Computed values

formula, symmetry, case, method, remark, result
Tl4InI5, -, "(010) film, about 10 Å thick, with Au for the outermost In", HSE06, -, electron affinity χ 3.46 eV
Y₄IrAg₃(110), P4/mmm, 12.4 Å slab, PBEsol, -, workfunction 3.42 eV
CaYZn4, Immm, "(100) surface, 6.6 Å film", r2SCAN, -, surface energy 1.24 J m⁻²
LiNbO₂ (lithium niobite), P6₃/mmc, "Na-on-Li substitution, x_Na = 25%", GW (G₀W₀@HSE06), -, computed HOMO-LUMO energy gap ΔEHL 2.595 eV
ZnTa₂N₄, Fd-3m, "neutral Ta monovacancy, 28-atom supercell, referenced to the pure elements", PBEsol, doubtful, formation energy E_f 11.10 eV
Sc₂Se₂Te(100), Immm, 3.9 Å slab, HSEsol, -, computed bandgap 1.99 eV
LaMnIn₅, P4/mmm, -, r2SCAN, -, DOS within ~0.4 eV of EF 0.494 states/eV per atom; spin polarization near the Fermi level -12.40 %; largest on-site spin moment 3.755 Bohr magnetons
Ba3LaS4, P2/c, -, r2SCAN, -, DOS within ~0.4 eV of EF 0.305 states/eV per atom
CoPdAu₂Sn₄(010), C2/m, 4.1 Å slab, r2SCAN, doubtful, DOS within ~0.2 eV of EF 0.533 states/eV per atom
TiTaSi, P4/nmm, -, PBEsol, -, DOS within ~0.2 eV of EF 0.579 states/eV per atom; arithmetic mean of the Voigt and Reuss shear moduli 88.29 GPa; Young's modulus E in the Hill approximation 228.9 GPa; elastic stiffness coefficient c11 253.4 GPa; elastic stiffness coefficient c12 188.3 GPa; elastic stiffness coefficient c13 107.0 GPa
Zr3Ti2TaN6, C2/m, -, PET-OMAD-S (machine-learned potential), -, cell volume per atom 10.7 Å^3/atom
YPtSi, Pnma, "neutral Pt monovacancy, calculated in a cell of 24 atoms", HISS+SOC, -, DOS within ~0.4 eV of EF 0.306 states/eV per atom
CsRbTlSb(010), Imm2, 6.2 Å slab, r²SCAN+SOC, -, electron affinity χ 0.97 eV
BaAu₄As₂(010), C2/m, 13.2 Å slab, PBEsol, doubtful: this method may have relaxed the cell to another structure than the given one, DOS within ~0.2 eV of EF 0.355 states/eV per atom
HfZr₂TaS₈, C2/m, -, rVV10, -, DOS within ~0.4 eV of EF 0.312 states/eV per atom
Ir₃RhIn₄(100), I4/mmm, 6.9 Å slab, r2SCAN, -, surface energy 1.23 J m⁻²
Sc₅RhAu₄, P4/mmm, -, PET-OMat-S (machine-learned potential), without LO-TO splitting, top zone-centre optical mode 272 1/cm
Sc₂NiAs, -, "thin film exposing the (010) face, thickness ≈ 9 Å, indices referred to the ordered cell, Au substituted for the outermost Ni", r2SCAN, -, workfunction 4.01 eV
SnGeSi(010), Imma, "d_slab = 4.2 Å, hydrogen termination", GAM, -, IP 4.05 eV
Sc₃RhCo₂Ge₃(010), Amm2, 11.0 Å slab, PBEsol, -, surface energy 2.17 J m⁻²
La₁₄AlSn, P4/mmm, "neutral La monovacancy (site 2 of 5), 32-atom supercell, referenced to the pure elements", SevenNet-l3i5 (machine-learned potential), -, formation energy E_f 0.46 eV
Cs₂VOF₅(100), I4mm, 12.4 Å slab, PBEsol, -, IP 7.57 eV
In7AlAs5Sb3, Pm, "Te substituting for As (site 1 of 5), 1 in 10", r2SCAN, doubtful, cell parameter along the c axis 14.66 angstrom
Na₂ScCrO₄, P2/m, "neutral O monovacancy (6-fold site), calculated in a cell of 32 atoms", PBEsol, -, computed maximum bandgap in the neighbourhood of the Fermi energy 0.816 eV; computed HOMO-LUMO energy gap ΔEHL 0.816 eV